Simulation summary

r2SCAN meta-GGA run on F at the coincidence-site interface joining Mo(110) to TiN(001), areal solute density 1/0.84 nm⁻², commensurate 12:10 surface cells, θ = 26.2°, ε(TiN) = -1.9%, -4.1% (remark: not checked against measurements; an idealized interface, with no sites tried inside the TiN) finished: minimum segregation energy over all sites, relative to a substitutional site in bulk Mo (negative if bound) = -3.24 eV
r2SCAN meta-GGA run on Ge at the Σ13 (431)[-111] symmetric tilt grain boundary in bcc Mo, solute in its most stable interstitial site, area per solute 1.01 nm² (remark: this method missed its lab check) finished: segregation energy from substitutional solution in bulk molybdenum (negative when the solute is bound) = 0.63 eV
r2SCAN meta-GGA run on Nb at the Mo(110)/TaN(0001) coincidence interface with Ta-terminated WC-type TaN, solute replacing the most compressed Mo atom, one per 1.05 nm², 15:14 surface-cell coincidence, 0.4° rotation, strain on TaN 1.4% and -0.7% (remark: not checked against measurements; an idealized interface, with no sites tried inside the TaN) finished: segregation energy from substitutional solution in bulk molybdenum (negative when the solute is bound) = 0.04 eV